DFT (LDA) gives Hf<sub>2</sub>ZnGa [Fm-3m, No. 225] a density of electronic states g(E) within roughly 0.2 eV on either side of the Fermi level of 0.837 states/eV per atom and an average Fermi velocity of 3.725 10⁵ m/s.